DFT results

When Cs4PbU3O12 [Im-3m] is calculated with r2SCAN, the heat of formation is -2.78 eV per atom.
We ran r2SCAN on Sr2CuNiN2 [Pmmm] and found that its heat of formation is -0.58 eV per atom.
When CeRhIrGe$_{2}$ [P4/nmm] is calculated with r2SCAN, the heat of formation is -0.90 eV per atom.
We ran r²SCAN+U on MnPaPu$_{2}$O$_{8}$ [Cmm2] and found that its heat of formation is -3.20 eV per atom.
We ran r2SCAN on NaLi$_{2}$SiF$_{8}$ [P2/m] and found that its heat of formation is -3.01 eV per atom.
We ran r2SCAN on Ti2WCu [P4/mmm] and found that its heat of formation is -0.05 eV per atom.
When Na$_{9}$LaSi$_{4}$S$_{12}$ [C2] is calculated with r2SCAN, the heat of formation is -1.35 eV per atom.
We ran r2SCAN on HfIr$_{4}$Al$_{3}$ [P4/mmm] and found that its heat of formation is -1.03 eV per atom.
We ran r²SCAN+rVV10 on RbLiPbO$_{2}$ [C2/m] and found that its heat of formation is -1.57 eV per atom.
We ran r²SCAN+U on CdInCrO$_{4}$ [Imma] and found that its heat of formation is -1.92 eV per atom.
When Co$_{4}$NiRh$_{2}$Pt$_{2}$ [C2/m] is calculated with r2SCAN, the heat of formation is -0.05 eV per atom.
We ran r2SCAN on LiTlS$_{2}$ [I$\bar{4}$2d] and found that its heat of formation is -0.76 eV per atom.
We ran r2SCAN on Y$_{3}$Pt$_{2}$Sn$_{4}$ [C2/m] and found that its heat of formation is -0.85 eV per atom.
When SrGe2S5 [Fd-3m] is calculated with r²SCAN+rVV10, the heat of formation is -0.94 eV per atom.
We ran r2SCAN on BaV$_{6}$S$_{8}$ [R$\bar{3}$] and found that its heat of formation is -1.34 eV per atom.
We ran r²SCAN+U+rVV10 on KTlCuBr4 [P-1] and found that its heat of formation is -1.00 eV per atom.
When Zr$_{9}$Mo$_{4}$Ru [P6$_{3}$/mmc] is calculated with r2SCAN, the heat of formation is -0.12 eV per atom.
We ran r2SCAN on La$_{2}$MnScSe$_{5}$ [Cmc2$_{1}$] and found that its heat of formation is -1.92 eV per atom.
We ran r²SCAN+rVV10 on SrP$_{4}$ [P2$_{1}$/c] and found that its heat of formation is -0.57 eV per atom.
We ran r²SCAN+rVV10 on SrInPuBr6 [P-31c] and found that its heat of formation is -1.78 eV per atom.
We ran r²SCAN+rVV10 on Na3NpPu3S8 [R-3m] and found that its heat of formation is -1.89 eV per atom.
We ran r²SCAN+U+rVV10 on Rb$_{2}$NiBr$_{6}$ [Fm$\bar{3}$m] and found that its heat of formation is -1.05 eV per atom.
When Cs3CuHg2F9 [C2/m] is calculated with r2SCAN, the heat of formation is -2.24 eV per atom.
When CsMn$_{4}$S$_{8}$ [R$\bar{3}$m] is calculated with r²SCAN+rVV10, the heat of formation is -0.93 eV per atom.
We ran r2SCAN on Ti$_{5}$AuZn$_{4}$ [Pmmm] and found that its heat of formation is -0.29 eV per atom.
We ran r2SCAN on HfZr$_{2}$IrAg$_{2}$Al$_{3}$ [Amm2] and found that its heat of formation is -0.52 eV per atom.
When FeNi$_{2}$Pt [I4/mmm] is calculated with r2SCAN, the heat of formation is -0.19 eV per atom.
When SrAu$_{2}$Bi$_{2}$ [I4/mmm] is calculated with r²SCAN+rVV10, the heat of formation is -0.45 eV per atom.
When Mg$_{3}$RhIr$_{2}$Ga$_{3}$ [P$\bar{6}$2m] is calculated with r2SCAN, the heat of formation is -0.52 eV per atom.
We ran r2SCAN on Zr$_{3}$InN [P4/mbm] and found that its heat of formation is -0.99 eV per atom.
We ran r2SCAN on K$_{3}$PmSm$_{2}$O$_{6}$ [C2/m] and found that its heat of formation is -2.90 eV per atom.
When Ho$_{3}$Ni$_{6}$Al$_{2}$ [Im$\bar{3}$m] is calculated with r2SCAN, the heat of formation is -0.57 eV per atom.